| crystal | symmetry | case | theory | remark | result |
|---|---|---|---|---|---|
| GaAs (gallium arsenide) | F$\bar{4}$3m, No. 216 | (111) cleavage | DFT-r2SCAN | this method missed its lab check; may depend on the slab's thickness; leaves out plastic flow and lattice trapping | Griffith mode-I fracture toughness (lowest over the crack front's directions) 0.476 MPa m^0.5; Griffith mode-I fracture toughness (highest over the crack front's directions) 0.479 MPa m^0.5 |
| CuAu | P4/mmm | cleavage on the (001) plane, L10 structure | DFT-r2SCAN | this method missed its lab check; leaves out plastic flow and lattice trapping | Griffith mode-I fracture toughness (lowest over the crack front's directions) 0.442 MPa m^0.5; Griffith mode-I fracture toughness (highest over the crack front's directions) 0.508 MPa m^0.5 |
| MoSi2 | P6222 | cleavage on the (0001) plane, C40 structure | DFT-r2SCAN | this method missed its lab check; treated as a metal, though r2SCAN gives it a small gap; leaves out plastic flow and lattice trapping | Griffith mode-I fracture toughness 1.31 MPa m^0.5 |